Calculated properties

## AlCu3Pt in R3m, neutral Cu-site vacancy (V_Cu) (next to 3 Al and 9 Cu), relative to the pure elements, supercell of 35 atoms
HSE06 results
remark: doubtful: it includes the strain energy of another functional's geometry
formation energy: 1.14 eV

## Al4N2PAs in R3m, neutral antisite P on the As sublattice (P_As), cell size N_atoms = 32
r2SCAN results
density of states within about 0.4 eV of the Fermi level: 0.066 states/eV per atom

## AuMn3N in Pm-3m, neutral N-site vacancy (V_N), cell size N_atoms = 35
HSE06 results
remark: not the ground state
net spin moment of the cell: 81.06 μB
largest spin moment on one atom: 3.890 μB

## Y2RhZn6 in P-3m1
LDA results
computed band gap: 0.00 eV